ZrSn3Se8 [P2/m, no. 10] | rVV10 (remark: doubtful: it relaxed to a cell whose proportions differ from the given one's by over 8%) | ΔHf -0.51 eV/atom
Hg2Zn2SeTe3 [P-4m2, no. 115] | HISS | calculated maximum bandgap in the neighbourhood of the Fermi energy 0.956 eV | calculated electronic gap between occupied and empty levels 0.956 eV
PtAg5 [P-62m, no. 189] | PET-OMAD-S (machine-learned potential) | Hill-averaged shear modulus GH 43.07 GPa | E_VRH 116.5 GPa | elastic stiffness c11 190.9 GPa | elastic stiffness c12 112.0 GPa | elastic stiffness c13 90.39 GPa | elastic stiffness c33 211.9 GPa
Na2ScO6I [R-3] | HSE | calculated band gap 4.42 eV
InGa3Al4As8 [Pm, no. 6], neutral vacancy on the arsenic sublattice (V_As) (site 7 of 8), cell size N_atoms = 64 | GGA-PBEsol (remark: doubtful: the moment doesn't fit the electron count, so bands are partly filled on this k-mesh) | calculated maximum bandgap in the neighbourhood of the Fermi energy 0.439 eV | calculated electronic gap between occupied and empty levels 0.000 eV
BaCuZn2 [R-3m, no. 166], (11-20) facet, thickness t = 6.4 Å | GGA-PBEsol | γ_surf 0.83 J/m2
V5S4 [I4/m, no. 87], iodine incorporated on the sulfur sublattice (I_S), sublattice concentration 1/12 | DFT-LDA (remark: doubtful: it includes the strain energy of another functional's geometry) | ΔE_sub 3.16 eV
HfZr2N [C2/m, no. 12] | optB88-vdW | calculated band gap 0.00 eV
Y5ScCu4 [P4/mmm], (110) surface, 4.8 Å film | HSE | DOS near EF (about ±0.2 eV) 0.694 states/eV per atom
KTl2TaSe4 [I-42m, no. 121] | GW (G₀W₀@r2SCAN) | calculated maximum bandgap in the neighbourhood of the Fermi energy 3.123 eV | calculated electronic gap between occupied and empty levels 3.123 eV
perovskite lanthanum scandate, hafnium incorporated on the scandium sublattice (Hf_Sc), sublattice concentration 1/8 | GGA-PBEsol | ΔE_sub 1.61 eV
Fe3PtNi2, thin film exposing the (110) face, thickness ≈ 7 Å, indices referred to the ordered cell, W substituted for the outermost Fe | HSE | net magnetization 0.56 μB per atom
CrHfAs2 [P-3m1, no. 164], zirconium incorporated on the hafnium sublattice (Zr_Hf), sublattice concentration 1/8 | r²SCAN | ΔE_sub -0.29 eV
Ca2Zn7Al [P-4m2], Sc substituting for Ca, 1 in 8 | r²SCAN | a 4.090 Å | cell length c 10.96 Å | average nearest-neighbor distance at the 16-coordinate dopant site 3.238 Å | change in cell volume per atom -1.485 %
RuCuO4 [P21/c], (010) surface, 8.7 Å film | GGA-PBEsol | work function Φ 6.28 eV
Ag7Al [I4/mmm, no. 139], (100) facet, thickness t = 8.1 Å | r²SCAN | DOS near EF (about ±0.2 eV) 0.340 states/eV per atom
K2YBiS4 [P2/m, no. 10] | HSE | calculated maximum bandgap in the neighbourhood of the Fermi energy 2.852 eV | calculated electronic gap between occupied and empty levels 2.852 eV
Cs2PdH2 [Pnnm, no. 58], (001) facet, thickness t = 8.1 Å | r2SCAN+SOC (remark: doubtful: it includes the strain energy of another functional's geometry) | γ_surf 0.20 J/m2
La2CoAg [P21/m, no. 11] | r2SCAN+rVV10 | ΔHf -0.08 eV/atom
RuPt [P4/mmm], (110) surface, 7.6 Å film | WC+SOC | DOS near EF (about ±0.2 eV) 1.517 states/eV per atom
PtAg3 [R-3m], (11-20) surface, 5.6 Å film | HSE | calculated band gap 0.00 eV
chalcopyrite magnesium silicon phosphide [I-42d, no. 122], silver incorporated on the magnesium sublattice (Ag_Mg), sublattice concentration 1/10 | r2SCAN+D3(BJ)-ATM | calculated maximum bandgap in the neighbourhood of the Fermi energy 1.123 eV | calculated electronic gap between occupied and empty levels 0.000 eV [experiment: undoped MgSiP2 (chalcopyrite, I-42d): band gap = 2.03 eV (298 K, pseudodirect, E perpendicular to c, photoconductivity)]
CoNiCu2 [R3m, no. 160], (11-20) facet, thickness t = 7.4 Å | PET-OMat-S (machine-learned potential) | γ_surf 2.06 J/m2
TiTa2Sb [P42/mmc, no. 131], hafnium incorporated on the titanium sublattice (Hf_Ti), sublattice concentration 1/8 | LAK | DOS near EF (about ±0.4 eV) 0.901 states/eV per atom
TiGeTe4, neutral tellurium-on-titanium antisite defect (Te_Ti) in a sheet, cell size N_atoms = 36 | r2SCAN+D3(BJ) (remark: doubtful) | IP 4.70 eV
antimony trisulfide (Sb2S3) [P-1, no. 2], silicon incorporated on the antimony sublattice (Si_Sb) (site 3 of 4), sublattice concentration 1/16 | r2SCAN+rVV10 | total spin magnetic moment of the cell 1 μB | maximum site-projected spin moment 0.250 μB
Ag4Cu [C2/c, no. 15] | r²SCAN | mean atomic volume 16.2 Å^3/atom
IrNi5 [C2/m], (100) surface, 15.0 Å film | MACE-MPA-0 (machine-learned potential) | γ_surf 2.45 J/m2
Ti3Co2Au3 [P-62m, no. 189], cadmium incorporated on the gold sublattice (Cd_Au), sublattice concentration 1/9 | BEEF-vdW | DOS near EF (about ±0.4 eV) 0.767 states/eV per atom
SrCoTeO5 [C2/c, no. 15], (110) facet, thickness t = 10.4 Å | HSE | calculated band gap 3.11 eV
LaAl3S6 [R3] | GGA-PBEsol | Hill-averaged shear modulus GH 30.86 GPa | E_VRH 81.45 GPa | ν_VRH 0.320 | vL (polycrystal) 5.692 km/s | polycrystalline transverse sound velocity 2.930 km/s | Debye temperature (elastic) 365.8 K
ReGaSi [P4/nmm, no. 129] | GGA-PBEsol | mean atomic volume 13.5 Å^3/atom